* InAs, neutral point defect V_In, In-rich limit, 32-atom supercell: PBEsol formation energy E_f 3.37 eV